First-principles data

D03 Fe$_3$Ga by r2SCAN+SOC => density of states N(E) averaged over approximately E$_F$ ± 0.4 eV 0.748 states/eV per atom, maximum spin magnetic moment on a single atom 2.521 μ_B, largest absolute orbital contribution to an atom's magnetic moment 0.071 μ_B [observed: ordered moment = 1.5 μB (for Fe, 298 K, site A)]
PdPtAuZn (P4/mmm), 1 + 1 superlattice by hybrid DFT (HSE06) => density of states N(E) averaged over approximately E$_F$ ± 0.4 eV 0.401 states/eV per atom, arithmetic mean of the Voigt and Reuss shear moduli 47.58 GPa, VRH-averaged elastic modulus E 130.6 GPa, elastic tensor component C$_{11}$ 212.0 GPa, elastic tensor component C$_{12}$ 131.0 GPa, elastic tensor component C$_{13}$ 162.0 GPa
ZrNi$_2$SiGe (P4/mmm), 2 + 2 superlattice by DFT (PBEsol) => density of states N(E) averaged over approximately E$_F$ ± 0.4 eV 0.629 states/eV per atom
Y$_6$AsPTe$_4$ (P2$_1$/m), 2 + 2 superlattice by MS-PBEl => density of states N(E) averaged over approximately E$_F$ ± 0.4 eV 0.472 states/eV per atom
Ag$_2$AuSn (P3m1) by DFT (LDA) => density of states N(E) averaged over approximately E$_F$ ± 0.4 eV 0.298 states/eV per atom
IrCd2Sn2 (P4/nbm), 2 + 2 superlattice by DFT (PBEsol) => density of states N(E) averaged over approximately E$_F$ ± 0.4 eV 0.512 states/eV per atom
BaSrMgZnN (Pmm2), 2 + 2 superlattice by DFT (PBEsol) => density of states N(E) averaged over approximately E$_F$ ± 0.4 eV 0.626 states/eV per atom
Nb$_5$Mn (Cmmm) by MS2 => density of states N(E) averaged over approximately E$_F$ ± 0.4 eV 0.986 states/eV per atom
ScCu2Ag2Sn (Imm2), 1 + 1 superlattice by rMS-RPBEl => density of states N(E) averaged over approximately E$_F$ ± 0.4 eV 0.515 states/eV per atom
CaLaTeSe (P4mm), 4 + 4 superlattice by r2SCAN+SOC => density of states N(E) averaged over approximately E$_F$ ± 0.4 eV 0.402 states/eV per atom
Nb$_2$Al$_3$Pt$_3$ (Pmmm), 1 + 1 superlattice by r2SCAN+SOC => density of states N(E) averaged over approximately E$_F$ ± 0.4 eV 0.677 states/eV per atom
CrFeIr$_2$ (Pmm2) by BEEF-vdW => density of states N(E) averaged over approximately E$_F$ ± 0.4 eV 0.989 states/eV per atom
NbRu$_3$ (P6$_3$/mmc) by DFT (r2SCAN) => density of states N(E) averaged over approximately E$_F$ ± 0.4 eV 1.132 states/eV per atom
In4SeS (R3m), 1 + 1 superlattice by DFT (PBEsol) => density of states N(E) averaged over approximately E$_F$ ± 0.4 eV 0.335 states/eV per atom
BaBiN$_3$ (Pm$\bar{3}$m) by hybrid DFT (HSE06) => density of states N(E) averaged over approximately E$_F$ ± 0.4 eV 0.813 states/eV per atom
ordered Ti$_2$Al$_{0.5}$Ga$_{0.5}$O (P$\bar{3}$m1), 2 + 2 superlattice by DFT (r2SCAN) => density of states N(E) averaged over approximately E$_F$ ± 0.4 eV 0.587 states/eV per atom
NbNiPd (Pmmm), 1 + 1 superlattice by MS-PBEl => density of states N(E) averaged over approximately E$_F$ ± 0.4 eV 0.700 states/eV per atom
Y4Ru2Zn2BC (P4/mmm), 1 + 1 superlattice by DFT (LDA) => density of states N(E) averaged over approximately E$_F$ ± 0.4 eV 0.496 states/eV per atom
YSn (Cmcm) by HISS => density of states N(E) averaged over approximately E$_F$ ± 0.4 eV 0.419 states/eV per atom
NaTmS$_2$ (R$\bar{3}$m) by PBEsol+SOC => density of states N(E) averaged over approximately E$_F$ ± 0.4 eV 1.561 states/eV per atom, maximum spin magnetic moment on a single atom 1.488 μ_B, largest absolute orbital contribution to an atom's magnetic moment 2.565 μ_B
Mo$_4$Ir$_2$PtAg (Pmm2) by DFT (r2SCAN) => density of states N(E) averaged over approximately E$_F$ ± 0.4 eV 0.573 states/eV per atom
Cu$_2$SnBi (P$\bar{6}$m2) by vdW-DF-cx => density of states N(E) averaged over approximately E$_F$ ± 0.4 eV 0.383 states/eV per atom
α-titanium (P6$_3$/mmc) by vdW-DF-C09 => density of states N(E) averaged over approximately E$_F$ ± 0.4 eV 1.268 states/eV per atom
RuInSn (P4/mbm), 1 + 1 superlattice by DFT (r2SCAN) => density of states N(E) averaged over approximately E$_F$ ± 0.4 eV 0.518 states/eV per atom